DFT results

Formula; Case; Method; Remark; Infrared intensity (per cell, field normal to the surface) [km/mol]
amorphous SiO2 with 4.1 OH per nm²; band of the symmetric C-H stretch of CH3 bonded to Si (3 modes per cell) at the reacting site after the step O-H* + SiMe3(OEt) → O-SiMe3* + EtOH, 1.5 nm² cell; r²SCAN+rVV10; "not checked against measurements; one small patch, and a learned potential made the glass; the product may have lower forms"; 3.0
otherwise H-covered Si(110); band of the Ge-H stretch of GeH bonded to Ge and two Si (one mode per cell) at the reacting site after the step SiH4(g) → SiH3* + H* (at two bonded surface atoms (bare Ge and bare Ge)), 1.3 nm² cell; rev-vdW-DF2; "not checked against measurements; the product may have lower forms"; 12